Computed values

* PtMoSe₃Te (Cm), under an applied pressure of 1.5 GPa: PBEsol+DMFT largest screened d-shell local moment in the paramagnetic phase 0.331 μB, largest instantaneous d-shell magnetic moment 1.831 μB, mass enhancement m*/m 1.151
* Sc₅PSe₄ (I4/m): SevenNet-l3i5 (machine-learned potential) elastic tensor component C44 29.02 GPa, Voigt-Reuss-Hill Poisson ratio ν_VRH 0.311, longitudinal acoustic velocity (polycrystalline average) 5.505 km/s, transverse wave speed cT in a polycrystalline solid 2.882 km/s, elastic Debye temperature θD 352.5 K
* AlGa₃BSb₅ (R3m), (0001) plane strained biaxially by +3%, remaining dimensions unchanged: PET-OMat-S (machine-learned potential) strain energy Es 17.47 meV atom⁻¹, average of the two in-plane principal stresses (tension taken as positive) 3.175 GPa
* TlLi₂AsS₄ (I4̄2m): HSE06 hybrid DFT computed VBM–CBM gap 2.3 eV
* KCs₂SbF₆ (Fm3̄m): HSE06 hybrid DFT computed VBM–CBM gap 5.4 eV
* Zn₅Pd₄Rh (P4/mmm), +3% strain along [001], no Poisson relaxation: PBEsol+DMFT computed VBM–CBM gap 0.0 eV
* WBi₂O₆ (C2/m), -4.5% strain along [010], no Poisson relaxation: mBJ (remark: doubtful) conduction-band effective mass 1.46 m0
* Ag₂Li (Fd3̄m): DFT-LDA Voigt-Reuss-Hill Poisson ratio ν_VRH 0.310, longitudinal acoustic velocity (polycrystalline average) 4.219 km/s, transverse wave speed cT in a polycrystalline solid 2.212 km/s, elastic Debye temperature θD 280.5 K
* AlAgGeS₄ (C2): r2SCAN meta-GGA volume per atom 23 Å³/atom
* SnTiSr₂O₆ (Fm3̄m): DFT (PBEsol) (remark: doubtful) conduction-band effective mass 3.03 m0
* PtTaTe₄ (P2/m): r2SCAN+D3(BJ) average nearest-neighbor distance at the 3-coordinate Te site 2.752 Å
* CuSb (P21/m), at 8 GPa: rMS-RPBEl electronic DOS in a window of about ±0.2 eV centered on the Fermi energy 0.376 states/eV per atom, average band velocity magnitude at EF 10.26 10⁵ m/s
* Cs2KMoF6 (Fm-3m): DFT (PBEsol) K0 38 GPa
* TaCoTe2 (P21/c): r2SCAN+D3(BJ) shortest center-to-vertex distance in the Co coordination polyhedron 2.457 Å, maximum distance from Co to its first-shell neighbors 2.913 Å
* Cu₃CoTa₄Nb₄Ti₄ (P4̄3m): r2SCAN meta-GGA magnetization M 0.1 μB/atom
* In13C2 (R-3m): DFT-LDA computed VBM–CBM gap 0.0 eV